kinetic Monte Carlo on PET-MAD (a learned potential) gives atomic oxygen on the Ru(0001) surface following a 1.5 L O2 exposure at 200 K an O adatom coverage of 0.46 ML.